{"formula": "PH₃ on Si(100)-(2×1) with each dimer atom capped by a single Cl", "case": "molecularly adsorbed at 0.85 per nm²", "xc": "r2SCAN+rVV10", "substrate deformation energy E_def,sub [eV]": 0.00, "adsorbate preparation energy [eV]": 0.00, "adsorbate-surface interaction energy relative to the deformed fragments [eV]": -0.15, "dispersion component of the adsorption energy from the nonlocal correlation functional [eV]": -0.10, "ΔZPE_ads [eV]": 0.02, "highest harmonic vibrational frequency of the adsorbate [1/cm]": 2411}
{"formula": "MeNCH2 adsorbed on α-cristobalite SiO2(101) with 4.9 single silanols per nm²", "case": "coverage 0.61 per nm², intact", "xc": "r2SCAN+rVV10", "substrate deformation energy E_def,sub [eV]": 0.20, "adsorbate preparation energy [eV]": 0.01, "adsorbate-surface interaction energy relative to the deformed fragments [eV]": -0.98, "dispersion component of the adsorption energy from the nonlocal correlation functional [eV]": -0.19}
{"formula": "Mo(CO)₆ on hydroxylated monoclinic HfO₂(-111) with 2.3 terminal and 2.3 bridging OH per nm²", "case": "molecularly adsorbed at 0.76 per nm²", "xc": "r2SCAN+rVV10", "remark": "a bond of the surface opens", "substrate deformation energy E_def,sub [eV]": 2.12, "adsorbate preparation energy [eV]": 1.98, "adsorbate-surface interaction energy relative to the deformed fragments [eV]": -5.30, "dispersion component of the adsorption energy from the nonlocal correlation functional [eV]": -0.69}